Computed values

With DFT (r2SCAN), we obtain for Rh$_{9}$H (space group I4/mmm) an E$_{f}$ of 0.03 eV per atom.
With r²SCAN+U, we obtain for Na$_{2}$VIO$_{7}$ (space group P-1) an E$_{f}$ of -1.51 eV per atom.